When an O vacancy with added S near the interface of amorphous Al2O3 on β-Ga2O3(-201) (1.1 Å into the amorphous Al2O3 from interface 1) is calculated with TASK (remark: one site in one model; a metastable level in HSE06; the glass itself may hold the carrier; the same calculation in HSE06 missed its lab check), the defect transition energy (+1/0) measured upward from the top of the β-Ga2O3 valence band is 0.85 eV.
When W on Ga's site with added H near the interface of amorphous SiO2 on β-Ga2O3(-201) (2.6 Å into the β-Ga2O3 from interface 1) is calculated with HSE06 (remark: one site in one model; not checked against measurements), the defect transition energy (+4/+3) measured upward from the top of the β-Ga2O3 valence band is 1.43 eV and the defect transition energy (+3/+2) measured upward from the top of the β-Ga2O3 valence band is 2.62 eV.